DFT results

| Compound | Space group | System | Functional | Remark | Result |
|---|---|---|---|---|---|
| A15 GeMo3 | Pm-3n | averaged over orientations, single crystal with fully diffuse surfaces | PBEsol + a Boltzmann size-effect model | not checked against measurements; its bulk resistivity comes from a calculation that missed its lab check | thin-film resistivity at 295 K (5 nm thick) 23.5 μΩ cm; thin-film resistivity at 295 K (10 nm thick) 19.0 μΩ cm; thin-film resistivity at 295 K (20 nm thick) 16.7 μΩ cm; thin-film resistivity at 295 K (50 nm thick) 15.4 μΩ cm |
| indium gallium zinc oxide | R3m | Zr_{Ga} | HSE | - | distance from the Zr atom to its nearest neighbour, O (charge +1) 1.98 Å; displacement of the Zr atom from the lattice site (charge +1) 0.02 Å |
| rutile titanium dioxide | - | Cu_{Ti}, charge +2, spin 5/2, about C1 symmetry, nucleus: Cu with 6 O at 1.95 to 1.97 Å, part of the defect and with the most spin | r2SCAN on HSE06 geometries | not checked against measurements; a lower, rearranged state exists | quadrupole coupling eQVzz/h of ⁶³Cu 7.85 MHz |
| *CH3CCH → *CH3CC + *H over Cu(111) | - | - | rev-vdW-DF2 | - | C-H distance in the transition state (breaking bond) 1.43 Å; magnitude of the transition state's imaginary frequency (rigid slab) 954 cm-1; net Bader charge on the adsorbate in the transition state -0.33 e; zero-point correction to the forward barrier -0.21 eV |
| amorphous In-Ga-Zn oxide (In:Ga:Zn = 5:1:3) | - | O atom (neighbours Zn at 1.99 Å (which has 4 O), In at 2.13 Å (5 O), In at 2.15 Å (5 O), In at 2.19 Å (5 O); 2.43 Å from the defect) at an O vacancy holding one H (charge +1; as H on metal; the missing O was bonded to 3 In and 1 Zn; nearest metals In at 2.0 Å, In at 2.4 Å, In at 2.5 Å, Zn at 2.9 Å and In at 3.4 Å) | LAK on r2SCAN geometries | such values missed their lab check; a learned potential made the glass; the structure isn't a minimum in HSE06; the sign means little, as η is near 1 | quadrupole coupling C_Q of ¹⁷O 1.46 MHz; field-gradient asymmetry η 0.76 |
| ordered Hf0.5Zr0.5O2 | Pc | Sb_{Hf}, polar orthorhombic phase, Hf and Zr in alternate (001) planes, charge -2, spin 1/2, about C1 symmetry, nucleus: O with 2 Zr at 2.00 to 2.23 Å and 1 Hf at 2.11 Å, 2.23 Å from the atom with the most spin | DD-PBE0 on HSE06 geometries | this charge is never the stable one; a lower, rearranged state exists | isotropic ¹⁷O hyperfine coupling a -11.8 MHz; axial ¹⁷O hyperfine coupling b (A∥ = a + 2b) -3.65 MHz; quadrupole coupling eQVzz/h of ¹⁷O 1.64 MHz; net spin on the atom (in its Voronoi cell) 0.059 electrons |
| monoclinic hafnium oxide | P21/c | As_{Hf}, net spin 1 μB at charge -2 and 0 μB at charge -3 | r²SCAN | one charge is never the lowest (negative U); the same atoms are lower as another defect; the host also self-traps holes; such barriers missed their lab check, and real ones can be far lower | Marcus capture barrier (hole capture at charge -3) 2.29 eV |
| gaseous PtBr | - | name: platinum monobromide | binary-encounter-Bethe (BEB) theory on Hartree-Fock orbitals with an ωB97M-V threshold | not checked against measurements; its ionization threshold is unsure; Hartree-Fock's electronic state may differ from DFT's | electron-impact ionization rate coefficient (Maxwellian electrons, kT = 2 eV) 5.3e-16 m³/s; electron-impact ionization rate coefficient (Maxwellian electrons, kT = 3 eV) 3.7e-15 m³/s; electron-impact ionization rate coefficient (Maxwellian electrons, kT = 5 eV) 2.1e-14 m³/s; electron-impact ionization rate coefficient (Maxwellian electrons, kT = 10 eV) 9.1e-14 m³/s |
| molecular O2 interstitial defect in a-Ga2O3 | - | at a site beside a void where it rests at charge 0 as a triplet O2 molecule, with O bonded to no metal, and O bonded to no metal | r²SCAN | a learned potential made the glass; not checked against measurements, and a related check on crystals missed; one site in one model | transition level below conduction band (0/-2) 1.05 eV; transition level below conduction band (0/-1) 0.81 eV; transition level below conduction band (-1/-2) 1.29 eV |
| CH3C(C)C(CH)CH3(a) → CH3C(C)CCH3(a) + CH(a) on the (110) face of CsCl-prototype RuSi terminated by both Ru and Si | - | - | rev-vdW-DF2 | - | C-C distance in the transition state (breaking bond) 2.07 Å; magnitude of the transition state's imaginary frequency (rigid slab) 310 cm-1; net Bader charge on the adsorbate in the transition state -2.00 e; zero-point correction to the forward barrier -0.08 eV |
| a-Al2O3 (7.2 OH/nm²) | - | F atom (bonded to Hf, and to Al of the surface) of intact adsorbed HfF4, coverage 0.90 per nm² | PBEsol ΔSCF on r2SCAN+rVV10 geometries | its lab check passed, but had no case like this; one small patch, and a learned potential made the glass; the surface is metastable, as it has a lower form; a bond of the surface opens | core-level F 1s binding energy (from the vacuum level of the adsorbate-free surface, calibrated to one measured line) 690.19 eV |
| bare Ru(0001) facet | - | reaction Ru(dmbd)(CO)3 → Ru(dmbd)(CO)2* + CO* (dissociative adsorption; dmbd = 2,3-dimethylbutadiene), 1.01 nm² cell | r2SCAN+rVV10 | - | zero-point correction to the activation barrier (from the adsorbed state) -0.02 eV; zero-point correction to the transition-state energy (relative to the separated reactants) -0.05 eV; zero-point correction to the adsorption energy before reaction -0.03 eV; zero-point correction to the reaction energy (from the separated reactants to the product) -0.05 eV |
| gaseous HfMeF2 | - | name: difluoro(methyl)hafnium | binary-encounter-Bethe (BEB) theory on Hartree-Fock orbitals with an ωB97M-V threshold | not checked against measurements; Hartree-Fock's electronic state may differ from DFT's | peak total electron-impact ionization cross section 8.77 Å²; electron energy at the peak of the ionization cross section 86 eV |
| lanthanum–yttrium co-doped tetragonal Hf0.5Zr0.5O2 (P42/nmc), on 6.25% and 6.25% of cation sites respectively, with 3.12% of O sites vacant as compensation | - | stress-free, one quasi-random Hf14Zr14La2Y2O62 cell | r2SCAN+rVV10 | - | volume per cation site 34.00 Å³ |
| MoH2Cp2 adsorbed on Mo(110) precovered with 4.6 H per nm² | - | 1.75 nm² cell | rev-vdW-DF2 | this method missed its lab check on clean surfaces | adsorption energy (negative if bound) -4.48 eV |
| reaction SiC* → C* + Si* on Si-terminated NiSi2(111) | - | - | harmonic transition-state theory on RPBE//rev-vdW-DF2 | the surface itself rearranges | log10 of the forward rate constant in s⁻¹ (200 °C) 2.2; log10 of the forward rate constant in s⁻¹ (300 °C) 4.0; log10 of the forward rate constant in s⁻¹ (400 °C) 5.3; log10 of the backward rate constant in s⁻¹ (300 °C, per site at unit coverages) 4.4 |
| FeB-type titanium monoboride | - | (011) top surface, current in that plane and perpendicular to [01-1], single crystal with fully diffuse surfaces | r2SCAN + a Boltzmann size-effect model | not checked against measurements; its bulk resistivity comes from a calculation that missed its lab check | square-wire resistivity at 295 K (5 nm wide) 68.5 μΩ cm; square-wire resistivity at 295 K (10 nm wide) 46.4 μΩ cm; square-wire resistivity at 295 K (20 nm wide) 35.5 μΩ cm |
| a shorted capacitor of polar (Pca21) ZrO2 (001) between W-ended WN(0001) electrodes | - | 8 cation planes thick, NiAs-type WN strained to fit the film, abrupt single-domain model, polarization counted from cubic fluorite | TASK on r2SCAN+rVV10 geometries | the same calculation in HSE06 missed its lab check; the electrode is strained by up to 6.8% | electron barrier (interface that the polarization points away from) 2.30 eV; electron barrier (interface that the polarization points toward) 2.29 eV; hole barrier (interface that the polarization points away from) 2.84 eV; hole barrier (interface that the polarization points toward) 2.85 eV |
| a-InZnO (In:Zn = 1:1) | - | In atom (bonded to 5 O and 1 H; to 5 O without the defect; 2.36 Å from the defect) at an O vacancy holding one H (charge +1; as H on metal; the missing O was bonded to 4 In; nearest metals In at 2.1 Å, In at 2.2 Å, In at 2.2 Å, In at 2.4 Å and Zn at 3.5 Å) | HSE06 on r2SCAN geometries | such values missed their lab check, which had only other elements; a learned potential made the glass | quadrupole coupling C_Q of ¹¹⁵In 167 MHz |
| the aqueous cleavage of the Si-O bond of SiH(OH)2-OSiH3 (a cluster model of hydrogen silsesquioxane) by water (helped by H3PO4) | - | 3 further explicit waters, etchant at 1 mol/L, associative path | LC-ωPBE-D3(BJ)/SMD//B3LYP-D4 | this method missed its lab check | Gibbs energy barrier at 25 °C (largest rise from the reactants or any minimum reached first) 78.3 kJ/mol; log10 of the Eyring rate per bond in s⁻¹ (25 °C, 1 mol/L of etchant) -0.9 |
| splitting of surface-bound SiHOC(CH3)(CHC(CH3)(O)) into acac* and SiH* on the Co/Si-terminated (100) facet of CoSi | - | acac: acetylacetonate | RPBE//rev-vdW-DF2 | the barrier may be too low, as DFT didn't follow the whole path | activation barrier from the adsorbed reactant 0.88 eV |
| amorphous In-Ga-Zn oxide (In:Ga:Zn = 1:3:6) | - | O atom (neighbours Ga at 1.87 Å (which has 4 O), Ga at 1.90 Å (4 O), Zn at 2.05 Å (4 O), Zn at 2.19 Å (4 O); H at 2.22 Å; 2.22 Å from the defect) at interstitial H (charge 0; as H on metal; nearest metals Zn at 1.8 Å, Zn at 1.8 Å, Ga at 2.4 Å, Ga at 2.7 Å and Zn at 3.0 Å) | r²SCAN | a learned potential made the glass; the structure isn't a minimum in HSE06; this form is never the stable one in HSE06 | net s spin on the atom (in its PAW sphere) 0.005 electrons; net p spin on the atom (in its PAW sphere) 0.064 electrons |
| (001)-oriented polar orthorhombic Hf0.5Zr0.5O2 (space group Pca2_1) between short-circuited titanium-terminated TiN(111) electrodes | - | 10 cation planes thick, ordered alloy, rock-salt TiN strained to fit the film, abrupt single-domain model, polarization counted from cubic fluorite | PBEsol with a finer k-mesh on r2SCAN+rVV10 geometries | the same calculation in HSE06 missed its lab check; the film became distorted at an interface | electron barrier (interface that the polarization points away from) 0.68 eV; electron barrier (interface that the polarization points toward) 0.42 eV; hole barrier (interface that the polarization points away from) 3.34 eV; hole barrier (interface that the polarization points toward) 3.60 eV |
| a-SiO2 (4.1 OH/nm²) | - | reaction [C4H7O2]* + Mo(CO)6 → [C4H7O2]Mo(CO)5* + CO at a full inhibitor layer of butanoic acid (bound by nPrCOOH + OH* → C4H7O2* + H2O; 3.4 per nm²), less one molecule per cell,, 1.45 nm² cell, gas at 10 Pa | transition-state theory on HSE06-D3(BJ)//r2SCAN+rVV10 | not checked against measurements; a higher saddle may lie on the way; an unconfirmed saddle; one patch of a glass that a learned potential made; the slab has a lower form; with estimated vibrations | log10 of the net rate per site in s⁻¹, ignoring competing reactions (150 °C) -6.9; log10 of the net rate per site in s⁻¹, ignoring competing reactions (250 °C) -5.5; log10 of the net rate per site in s⁻¹, ignoring competing reactions (350 °C) -4.5 |